DFT results

N2H4 adsorbed on the (0001) surface of ruthenium precovered with 2.9 tmm per nm², 1.02 nm² cell, tmm: trimethylenemethane by rev-vdW-DF2 => Bader charge on the adsorbate (net) 0.18 e, ΔWF on adsorption -0.61 eV, highest unscaled harmonic adsorbate frequency ω_max 3373 cm⁻¹
SiBrI2/ScSi(010) (Sc/Si-terminated, axis convention c < a < b) by rev-vdW-DF2 (remark: some starts fell apart, so it may be short-lived) => Bader charge on the adsorbate (net) -1.07 e, work function shift on adsorption at 1 adsorbate per 1.16 nm² 1.12 eV, highest unscaled harmonic adsorbate frequency ω_max 336 cm⁻¹
AlEt3 adsorbed on aminated monoclinic HfO2(001), with 3.8 bridging NH2 and 3.8 bridging OH per nm², molecularly adsorbed at 0.95 per nm² by r²SCAN+rVV10 (remark: the surface is metastable, as it has a lower form) => Bader charge on the adsorbate (net, positive for electron loss) 0.04 e, E_vac(after adsorption) − E_vac(before adsorption) 0.85 eV
cyclo[CCCHCH2CHCCHCH]* on Pt(111) by rev-vdW-DF2 => Bader charge on the adsorbate (net) -0.11 e, work function shift on adsorption at 1 adsorbate per 1.29 nm² -1.22 eV, highest unscaled harmonic adsorbate frequency ω_max 3079 cm⁻¹
MoO2Cl2 on mono-Br-terminated Si(100)-(2×1), both dimer atoms carrying one Br each, molecularly adsorbed at 0.85 per nm² by r²SCAN+rVV10 (remark: at best metastable, as a reacted form is lower in r2SCAN+rVV10) => Bader charge on the adsorbate (net, positive for electron loss) -0.02 e, E_vac(after adsorption) − E_vac(before adsorption) 0.32 eV
atomic H adsorbed on Co/Si-terminated CoSi(100) precovered with 2.6 acac per nm², 1.56 nm² cell, acac: acetylacetonate by rev-vdW-DF2 => Bader charge on the adsorbate (net) -0.25 e, ΔWF on adsorption -0.01 eV, highest unscaled harmonic adsorbate frequency ω_max 1392 cm⁻¹
Ir(cyclo[C(CHCH3)CHCHCHCH]) adsorbed on Ir(111) precovered with 3.9 N per nm², 1.03 nm² cell by rev-vdW-DF2 => Bader charge on the adsorbate (net) 0.28 e, ΔWF on adsorption -1.48 eV, highest unscaled harmonic adsorbate frequency ω_max 3157 cm⁻¹
SiH4 adsorbed on Rh(111) precovered with 1.3 hfac per nm², 1.57 nm² cell, hfac: hexafluoroacetylacetonate by rev-vdW-DF2 (remark: an adsorbed state may be short-lived; only a state on top of the layer, and a chemisorbed one may have been missed; it may split as it lands) => Bader charge on the adsorbate (net) 0.03 e, ΔWF on adsorption -0.01 eV, highest unscaled harmonic adsorbate frequency ω_max 2190 cm⁻¹
Si2Cl6 adsorbed on α-cristobalite SiO2(101) with 4.9 F per nm², coverage 0.61 per nm², intact by r²SCAN+rVV10 => Bader charge on the adsorbate (net, positive for electron loss) 0.04 e, E_vac(after adsorption) − E_vac(before adsorption) -0.05 eV
SiH3(NMe2) adsorbed on fluorinated anatase TiO2(001), with 4.7 terminal F per nm², molecularly adsorbed at 0.78 per nm² by r²SCAN+rVV10 (remark: the real surface's reconstruction is left out) => Bader charge on the adsorbate (net, positive for electron loss) 0.39 e, E_vac(after adsorption) − E_vac(before adsorption) -0.71 eV
(2,4-dimethylpentadienyl)(ethylcyclopentadienyl)ruthenium adsorbed on bare α-MoO3(010), coverage 0.77 per nm², intact by r²SCAN+rVV10 (remark: the gap nearly closes, so it's sensitive to the cell and method) => Bader charge on the adsorbate (net, positive for electron loss) 0.73 e, E_vac(after adsorption) − E_vac(before adsorption) -2.32 eV, adsorbate spin magnetic moment from Hirshfeld partitioning (absolute value) 0.74 Bohr magnetons
Si2Cl6 on Si-terminated Mo3Si(110) with 8.9 preadsorbed Si atoms per nm², supercell area of 1.35 nm² by rev-vdW-DF2 => Bader charge on the adsorbate (net) -0.07 e, ΔWF on adsorption -0.08 eV, highest unscaled harmonic adsorbate frequency ω_max 581 cm⁻¹